Computed values

When Se substituting for O (site 3 of 3) in La3SnO3 [P-1] (1 in 12) is calculated with optB88-vdW (remark: doubtful), the electronic density of states near the Fermi level (within about 0.4 eV) is 0.239 states/eV per atom.
When palladium-site nickel (site 2 of 4) in Pd9Y2La [P4/mmm] (1 in 18) is calculated with r²SCAN+rVV10, the electronic density of states near the Fermi level (within about 0.4 eV) is 0.356 states/eV per atom and the spin polarisation near the Fermi level is -20.79 %.